{"formula": "SnSi2O6", "sg": "C222", "xc": "DFT-LDA", "mean electron effective mass [m_e]": 0.62}